Computed values

rev-vdW-DF2 gives chain-C6 adsorbed on Si-terminated tetragonal WSi2(112) (chain-C6: a chain of bare carbon atoms) a q_Bader(ads) of -5.94 e, a ΔΦ_ads at an area of 1.24 nm² per adsorbate of -0.08 eV and a highest harmonic vibrational frequency of the adsorbate of 1299 cm^-1.
r²SCAN+rVV10 gives Hf(OEt)4 adsorbed on W(110), with half a layer of O in threefold hollows (2×1) (molecular adsorption, coverage 0.59 nm⁻²) a total Bader charge summed over the adsorbate atoms, net of nuclear charge of 0.12 e and an adsorption-induced work function change of -0.86 eV.
r²SCAN+rVV10 predicts that Zr(NEtMe)4 adsorbed on bare bixbyite In2O3(111) (molecular adsorption, coverage 0.56 nm⁻²) has a total Bader charge summed over the adsorbate atoms, net of nuclear charge of 0.19 e and an adsorption-induced change in vacuum level, ΔE_vac of -0.85 eV.
rev-vdW-DF2 predicts that HCO on Ru(0001) in the presence of preadsorbed EtCp (1.3 ligands/nm²) (supercell area of 1.59 nm²) (remark: an adsorbed state may be short-lived) has a q_Bader(ads) of -0.50 e, a work function change upon adsorption, ΔΦ of -0.07 eV and a highest harmonic vibrational frequency of the adsorbate of 2830 cm^-1.
rev-vdW-DF2 gives Rh(acac) adsorbed on Rh(111) precovered with 2.5 I per nm² (1.57 nm² cell, acac: acetylacetonate) a q_Bader(ads) of -0.17 e, a work function change upon adsorption, ΔΦ of -0.31 eV and a highest harmonic vibrational frequency of the adsorbate of 3033 cm^-1.
r²SCAN+rVV10 gives TiF4 adsorbed on a free monolayer of MoS2 (coverage 0.72 per nm², intact) a total Bader charge summed over the adsorbate atoms, net of nuclear charge of -0.05 e and an adsorption-induced change in vacuum level, ΔE_vac of 0.17 eV.
rev-vdW-DF2 predicts that PO(ads) on CoSi2(111) with Si termination has a q_Bader(ads) of -1.02 e, a ΔΦ_ads at an area of 1.12 nm² per adsorbate of 0.11 eV and a highest harmonic vibrational frequency of the adsorbate of 678 cm^-1.
rev-vdW-DF2 predicts that SiH2Br adsorbed on Si-terminated TiSi2(111) (Strukturbericht C54) has a q_Bader(ads) of -0.37 e, a ΔΦ_ads at an area of 1.36 nm² per adsorbate of 0.28 eV and a highest harmonic vibrational frequency of the adsorbate of 2086 cm^-1.
rev-vdW-DF2 predicts that Mo(EtCp) adsorbed on Mo(110) has a q_Bader(ads) of -1.10 e, a ΔΦ_ads at an area of 1.12 nm² per adsorbate of -1.10 eV and a highest harmonic vibrational frequency of the adsorbate of 3091 cm^-1.
r²SCAN+rVV10 gives hydroxylated monoclinic ZrO2(001) with 7.5 bridging OH per nm² and atomic H adsorbed (adsorbate surface density 0.93 × 10¹⁸ m⁻²) a total Bader charge summed over the adsorbate atoms, net of nuclear charge of 0.59 e, an adsorption-induced change in vacuum level, ΔE_vac of -0.38 eV and an adsorbate spin magnetic moment from Hirshfeld partitioning (absolute value) of 0.00 μ_B.
rev-vdW-DF2 predicts that CH(ads) on (Co,Si)-terminated CoSi(100) (Si precoverage = 12.8 atoms/nm²) (supercell area of 1.17 nm²) has a q_Bader(ads) of -1.72 e, a work function change upon adsorption, ΔΦ of 0.05 eV and a highest harmonic vibrational frequency of the adsorbate of 3098 cm^-1.
r²SCAN+rVV10 predicts that atomic F adsorbed on α-cristobalite SiO2(101) with 4.9 Cl per nm² (coverage 0.61 per nm²) (remark: at best metastable, as a reacted form is lower in r2SCAN+rVV10) has a total Bader charge summed over the adsorbate atoms, net of nuclear charge of -0.36 e, an adsorption-induced change in vacuum level, ΔE_vac of 0.06 eV and an adsorbate spin magnetic moment from Hirshfeld partitioning (absolute value) of 0.61 μ_B.